First-principles data

[DFT-PBEsol] C-alloyed polar Pca2₁ Hf0.5Zr0.5O2 with C on 3.12% of cation sites, stress-free, one quasi-random Zr16Hf15CO64 cell, uniform polarization reversal with the polar and spacer layers swapping roles (remark: the same calculation in r2SCAN+rVV10 missed its lab check; real films switch at far lower fields): intrinsic switching field from the maximum slope of the energy path, forward = 13.1 MV/cm, ideal coercive field from the steepest point of the switching energy profile, backward = 7.7 MV/cm
[r2SCAN+rVV10] wurtzite GaN doped with 16.7% Gd on the cation sites, (0001) film at -1% biaxial strain, one quasi-random Ga40Gd8N48 cell, uniform polarization reversal through the layered hexagonal structure (remark: this method missed its lab check; real films switch at far lower fields): intrinsic switching field from the maximum slope of the energy path, forward = 41.5 MV/cm, ideal coercive field from the steepest point of the switching energy profile, backward = 40.3 MV/cm
[DFT-PBEsol] polar Pca2₁ phase of Hf0.5Zr0.5O2 with 3.12 cat.% Mg and compensating vacancies on 1.56% of O sites, (001) film at +2% biaxial strain, one quasi-random Zr16Hf15MgO63 cell, uniform polarization reversal with oxygen crossing the cation planes, through Pbcm (remark: the same calculation in r2SCAN+rVV10 missed its lab check; real films switch at far lower fields): intrinsic switching field from the maximum slope of the energy path, forward = 15.4 MV/cm, ideal coercive field from the steepest point of the switching energy profile, backward = 15.4 MV/cm
[DFT (LDA)] wurtzite Al0.75Sc0.25N doped with 16.7% La on the cation sites, (0001) film at -2% biaxial strain, one quasi-random Al28Sc12La8N48 cell, uniform polarization reversal through the layered hexagonal structure (remark: the same calculation in r2SCAN+rVV10 missed its lab check; real films switch at far lower fields): intrinsic switching field from the maximum slope of the energy path, forward = 34.0 MV/cm, ideal coercive field from the steepest point of the switching energy profile, backward = 39.2 MV/cm